DFT results

According to DFT (PBEsol), β-GaN ((001) biaxial strain, ε_∥ = +3%, ε_⊥ = 0) has a lowest Γ-point phonon frequency excluding acoustic modes (imaginary reported as negative) of 486.4 1/cm.
According to RPBE, SnZnTe2 (R-3m) has a bulk modulus K of 47 GPa.
According to DFT (PBEsol), VFeO4 (Cmmm) has a total magnetic moment per atom of 0.26 μB per atom.
At the DFT (PBE) level, Ga2InP3 (Imm2) shows a calculated minimum vertical band gap of 1.026 eV.